{"formula": "Fe₂F₇", "sg": "I4/mmm, tetragonal", "xc": "r2SCAN+U", "largest atomic moment [μB]": 3.59, "magnetisation [T]": 0.00, "lead of parallel spins over the best other order [meV per magnetic atom]": -20.9}
{"formula": "Re₆Co₆Be", "sg": "R3̄m, rhombohedral", "xc": "r²SCAN", "largest atomic moment [μB]": 1.77, "magnetisation [T]": 0.80, "size of the spin polarisation at Fermi level [%]": 40, "lead of parallel spins over the best other order [meV per magnetic atom]": 6}
{"formula": "Fe₃V₅O₁₂", "sg": "R3, rhombohedral", "xc": "r2SCAN+U", "largest atomic moment [μB]": 3.87, "magnetisation [T]": 0.29, "lead of parallel spins over the best other order [meV per magnetic atom]": -150}
{"formula": "Cs2KCrF6", "sg": "Fm-3m", "xc": "r2SCAN+U", "remark": "the magnetic order is undecided", "largest atomic moment [μB]": 2.42, "magnetisation [T]": 0.19, "lead of parallel spins over the best other order [meV per magnetic atom]": 0.0}
{"formula": "BaLaFe₈", "sg": "I4/mmm, tetragonal", "xc": "r²SCAN", "largest atomic moment [μB]": 2.81, "magnetisation [T]": 1.24, "size of the spin polarisation at Fermi level [%]": 57, "lead of parallel spins over the best other order [meV per magnetic atom]": 113}
{"formula": "Tl₂FePdCl₆", "sg": "I4/mmm, tetragonal", "xc": "r2SCAN+U+rVV10", "largest atomic moment [μB]": 3.45, "magnetisation [T]": 0.00, "lead of parallel spins over the best other order [meV per magnetic atom]": -34}
{"formula": "Zr₂Fe₁₂Si₅", "sg": "C2, monoclinic", "xc": "r²SCAN", "largest atomic moment [μB]": 2.84, "magnetisation [T]": 1.24, "size of the spin polarisation at Fermi level [%]": 13, "lead of parallel spins over the best other order [meV per magnetic atom]": 41}
{"formula": "KGdSe₂", "sg": "R3̄m, rhombohedral", "xc": "r²SCAN", "largest atomic moment [μB]": 6.99, "magnetisation [T]": 0.00, "lead of parallel spins over the best other order [meV per magnetic atom]": -2}
{"formula": "MoCl₂", "sg": "C2/m, monoclinic", "xc": "r2SCAN+U+rVV10", "largest atomic moment [μB]": 2.53, "magnetisation [T]": 0.00, "lead of parallel spins over the best other order [meV per magnetic atom]": -487}
{"formula": "ScFe2Si2", "sg": "I4/mmm", "xc": "r²SCAN", "largest atomic moment [μB]": 2.50, "magnetisation [T]": 0.79, "size of the spin polarisation at Fermi level [%]": 7, "lead of parallel spins over the best other order [meV per magnetic atom]": 23}
{"formula": "CoCl₂", "sg": "Fd3̄m, cubic", "xc": "r2SCAN+U", "largest atomic moment [μB]": 2.68, "magnetisation [T]": 0.54, "lead of parallel spins over the best other order [meV per magnetic atom]": 1, "measured": "CoCl2 (rhombohedral, R-3m): ordered moment 3.1 μB (for Co, neutron diffraction)"}
{"formula": "ZrFe₂Ge₂", "sg": "I4/mmm, tetragonal", "xc": "r²SCAN", "remark": "the magnetic order is undecided", "largest atomic moment [μB]": 2.73, "magnetisation [T]": 0.00, "size of the spin polarisation at Fermi level [%]": 0.0, "lead of parallel spins over the best other order [meV per magnetic atom]": -3.7}
{"formula": "BaNi₂F₆", "sg": "P3̄1m, trigonal", "xc": "r2SCAN+U", "remark": "the magnetic order is undecided", "largest atomic moment [μB]": 1.75, "magnetisation [T]": 0.34, "lead of parallel spins over the best other order [meV per magnetic atom]": 0.0}
{"formula": "K₂CuF₆", "sg": "I4/mmm, tetragonal", "xc": "r²SCAN", "remark": "the magnetic order is undecided", "largest atomic moment [μB]": 0.53, "magnetisation [T]": 0.09, "lead of parallel spins over the best other order [meV per magnetic atom]": 1}
{"formula": "CrS", "sg": "Fm3̄m, cubic", "xc": "r²SCAN", "largest atomic moment [μB]": 3.46, "magnetisation [T]": 0.00, "size of the spin polarisation at Fermi level [%]": 0.0, "lead of parallel spins over the best other order [meV per magnetic atom]": -71.3, "measured": "CrS (C2/c): ordered moment 3.4 μB (for Cr, 77 K)"}
{"formula": "NaLaNiO₄", "sg": "P4/nmm, tetragonal", "xc": "r2SCAN+rVV10", "remark": "the magnetic order is undecided", "largest atomic moment [μB]": 0.07, "magnetisation [T]": 0.01, "size of the spin polarisation at Fermi level [%]": 42, "lead of parallel spins over the best other order [meV per magnetic atom]": 0.0}